{"compound": "O2 on Rh(111) with 3/8 ML of preadsorbed O away from the pair", "method": "BEEF-vdW (VASP)", "E_act (O2 diss.) [eV]": 0.00, "energy of dissociative adsorption of O2 [eV]": -1.89, "work function before O2 adsorption [eV]": 6.29}